{"formula": "ordered Ge0.25Sn0.75O2", "sg": "No. 47", "case": "on the lattice of HfSn3O8", "xc": "evGW@r2SCAN", "theoretical E_g^dir [eV]": 2.226}
{"formula": "InGa5Sb6", "sg": "No. 156", "xc": "HSE12s", "theoretical E_g^dir [eV]": 0.445}
{"formula": "lutetium arsenate", "sg": "No. 125", "xc": "DFT-PBEsol", "theoretical E_g^dir [eV]": 3.199}
{"formula": "SrMg2Hf2O7", "sg": "No. 139", "xc": "r2SCAN+D3(BJ)", "theoretical E_g^dir [eV]": 4.756}
{"formula": "YAlN2", "sg": "P3m1", "case": "-0.5% biaxial strain in the (10-10) plane", "xc": "DFT-HSE06", "theoretical E_g^dir [eV]": 3.602}
{"formula": "GaAl2As3", "sg": "No. 156", "case": "+2% biaxial strain in the (10-10) plane", "xc": "TASK", "theoretical E_g^dir [eV]": 1.960}
{"formula": "ordered Si0.5Ge0.5", "sg": "No. 115", "case": "+3% uniaxial strain along [100]", "xc": "MGGAC", "theoretical E_g^dir [eV]": 0.868}
{"formula": "ordered Hg0.25Zn0.75S", "sg": "No. 215", "xc": "evGW0@PBEsol", "theoretical E_g^dir [eV]": 2.199}